When Ba3Cu4Si2 in Cmmm is calculated with r2SCAN, the shear modulus is 17 GPa and the Young's modulus is 45 GPa.

We ran r2SCAN on CsTa16C8P4Se8 in #187 and found that its shear modulus is 30 GPa and its Young's modulus is 77 GPa.

When ZnAlCrS4 in #91 is calculated with r2SCAN, the shear modulus is 50 GPa and the Young's modulus is 127 GPa.

When Hf2Sb in #139 is calculated with PBEsol, the shear modulus is 31 GPa and the Young's modulus is 86 GPa.

We ran r2SCAN on KTl3Cr2V2F12 in #115 and found that its shear modulus is 26 GPa and its Young's modulus is 70 GPa.

We ran r2SCAN+rVV10 on KBeAlTe3 in #15 and found that its shear modulus is 12 GPa and its Young's modulus is 31 GPa.

We ran r2SCAN on L12 MnNi3 in #221 and found that its shear modulus is 100 GPa and its Young's modulus is 254 GPa.

When perovskite SrHfS3 is calculated with r2SCAN, the shear modulus is 43 GPa and the Young's modulus is 110 GPa.

When MgAl2O4 in Pmma is calculated with r2SCAN, the shear modulus is 120 GPa and the Young's modulus is 298 GPa. When MgAl2O4 (spinel, Fd-3m) is measured, the shear modulus is 108.5 GPa (298 K) and the Young's modulus is 237.9 GPa (ceramic, about 5% porosity).

We ran r2SCAN+rVV10 on (As4SeS2)(As4S3)2 in #8 and found that its shear modulus is 9 GPa and its Young's modulus is 21 GPa.

We ran r2SCAN+rVV10 on KSc3O5 in #12 and found that its shear modulus is 57 GPa and its Young's modulus is 145 GPa.

When GdSc22CrTe12S24 in #25 is calculated with r2SCAN+rVV10, the shear modulus is 34 GPa and the Young's modulus is 84 GPa.